Calculated properties

At the r²SCAN level, cubic nickel monoaluminide in Pm-3m (uniaxial tension along [100] superimposed on a constant hydrostatic pressure of 8 GPa, other stress components relaxed, stress and strain relative to the hydrostatic state) shows a length of the most stretched Ni–Ni bond at 27.5% tensile strain of 3.597 Å, a length of the most stretched Ni–Ni bond at 30% tensile strain of 3.668 Å, a length of the most stretched Ni–Ni bond at 32.5% tensile strain of 3.738 Å, a length of the most stretched Ni–Ni bond at 35% tensile strain of 3.809 Å and a length of the most stretched Ni–Ni bond at 37.5% tensile strain of 3.880 Å.
At the r²SCAN level, orthorhombic nickel monosilicide in Pnma (isostructural with MnP, axes chosen so that b < a < c, pulled parallel to [100], only the axial stress nonzero) shows a length of the most stretched Ni–Ni bond at 0% tensile strain of 2.644 Å, a length of the most stretched Ni–Ni bond at 1% tensile strain of 2.669 Å, a length of the most stretched Ni–Ni bond at 2.5% tensile strain of 2.708 Å, a length of the most stretched Ni–Ni bond at 3.1% tensile strain of 2.724 Å, a length of the most stretched Ni–Ni bond at 3.8% tensile strain of 2.740 Å and a length of the most stretched Ni–Ni bond at 4.1% tensile strain of 2.748 Å.